| Formula | Case | Theory | Remark | Energy to release H into an interstitial site 4.8 Å into GaN, Fermi level at the GaN conduction-band minimum [eV] |
|---|---|---|---|---|
| N vacancy plus H close to the interface between SiO2 and a polar face of GaN | 1.3 Å from the SiO2/Ga-face GaN(0001) interface (interface 1), on the GaN side | HSE06 | one site in one model; the defect moves or rebonds away from this site; includes a wider rearrangement of the stack; its depth differs with its charge; not checked against measurements | 2.59 |